At the r2SCAN+rVV10 level, Ba2La4As3O2 (space group I4/mmm) shows a permittivity at 633 nm (ε1) of 5.3 and a permittivity at 633 nm (ε2) of 3.6.

According to r2SCAN, LuPd3 (space group Pm-3m) has a permittivity at 633 nm (ε1) of 13 and a permittivity at 633 nm (ε2) of 11.

According to r2SCAN, La2RhPdZn (space group P21/m) has a permittivity at 633 nm (ε1) of 1.8 and a permittivity at 633 nm (ε2) of 17.

According to r2SCAN, CaIr4Ga6 (space group I-42m) has a permittivity at 633 nm (ε1) of -1.6 and a permittivity at 633 nm (ε2) of 15.

According to r2SCAN, CuAg2 (space group I4/mmm) has a permittivity at 633 nm (ε1) of -15 and a permittivity at 633 nm (ε2) of 2.6.

At the r2SCAN level, Sr2Ir4GaSn3 (space group P-4m2) shows a permittivity at 633 nm (ε1) of -3.5 and a permittivity at 633 nm (ε2) of 17.

At the r2SCAN level, L12 PuPt3 shows a permittivity at 633 nm (ε1) of 29 and a permittivity at 633 nm (ε2) of 26.

According to r2SCAN, Ca2Cu4GeP3 (space group P-4m2) has a permittivity at 633 nm (ε1) of 3.3 and a permittivity at 633 nm (ε2) of 6.0.

At the r2SCAN+rVV10 level, Ni2AsS2 (space group P63/mmc) shows a permittivity at 633 nm (ε1) of 1.9 and a permittivity at 633 nm (ε2) of 19.

At the r2SCAN level, Pd4Cu4Au (space group I4/mmm) shows a permittivity at 633 nm (ε1) of -11 and a permittivity at 633 nm (ε2) of 17.

According to r2SCAN, Nb12IrAu3 (space group Pmmm) has a permittivity at 633 nm (ε1) of -7.3 and a permittivity at 633 nm (ε2) of 34.

At the r2SCAN level, Fe3Rh4Zn (space group R-3m) shows a permittivity at 633 nm (ε1) of 3.7 and a permittivity at 633 nm (ε2) of 30.

At the r2SCAN level, MgAu7 (space group I4/mmm) shows a permittivity at 633 nm (ε1) of -14 and a permittivity at 633 nm (ε2) of 4.5.

At the r2SCAN level, Sc3Cu7Zn2 (space group R-3m) shows a permittivity at 633 nm (ε1) of -9.3 and a permittivity at 633 nm (ε2) of 12.

According to r2SCAN, LaMgCu2 (space group Pmmn) has a permittivity at 633 nm (ε1) of -5.0 and a permittivity at 633 nm (ε2) of 14.

According to r2SCAN, NbCoIrGa (space group I-4m2) has a permittivity at 633 nm (ε1) of 8.8 and a permittivity at 633 nm (ε2) of 30.

At the r2SCAN level, W2CuP3 (space group C2/m) shows a permittivity at 633 nm (ε1) of 4.6 and a permittivity at 633 nm (ε2) of 19.

According to r2SCAN, Nb5Ga2Sb (space group I4/mcm) has a permittivity at 633 nm (ε1) of 4.7 and a permittivity at 633 nm (ε2) of 21.

According to r2SCAN, V6IrAl (space group Amm2) has a permittivity at 633 nm (ε1) of -4.4 and a permittivity at 633 nm (ε2) of 31.

According to r2SCAN, Pd5PbSb (space group P4/mmm) has a permittivity at 633 nm (ε1) of -13 and a permittivity at 633 nm (ε2) of 23.

According to r2SCAN, LaIr4B4 (space group P42/n) has a permittivity at 633 nm (ε1) of 12 and a permittivity at 633 nm (ε2) of 19.

At the r2SCAN level, Pa2H5 (space group Ibam) shows a permittivity at 633 nm (ε1) of -6.1 and a permittivity at 633 nm (ε2) of 12.

At the r2SCAN level, AgAl2 (space group P-3m1) shows a permittivity at 633 nm (ε1) of -27 and a permittivity at 633 nm (ε2) of 26.

At the r2SCAN level, Ba2Rh3 (space group Cmce) shows a permittivity at 633 nm (ε1) of 0.82 and a permittivity at 633 nm (ε2) of 17.